DFT results

Tl2GaCrF6 (space group No. 59) / r2SCAN+U / modulus of the Cr atomic spin moment with SO coupling: 2.39 μB / net spin magnetic moment including spin–orbit interaction: 3.00 μB per formula unit